Computed values

crystal, symmetry, functional, energy of formation [eV per atom]
Ca2Ni3CuSi2, P3m1, SevenNet-0 (machine-learned potential), -0.50
Cu3Au-type NbIr3, -, RPA@r2SCAN, -0.67